Simulation summary

At the r²SCAN level, the (001) surface of Ag2Cr2GeS6 [C2/m] (ending in half a plane of Ag over 3 S, from the bulk band edges) shows an EA of 2.86 eV. According to HSE, the Ba–Sn complex (Ba_Hf–Sn_Hf) in m-HfO2 (remark: the host may rearrange around Ba_Hf–Sn_Hf(0)) has an acceptor level (−/0) above E_v of 1.69 eV and an acceptor level (−/0) below E_c of 3.99 eV.